Computed values

Q: What does OFR2 give for HfLaSrBaO₆ [Cm, monoclinic] (remark: doubtful: the cell and its end members may not have kept one structure)?
A: The ΔH_mix relative to Ba₂LaHfO₆ (C2/m) and Sr₂LaHfO₆ (C2/m) is 3.722 meV atom⁻¹.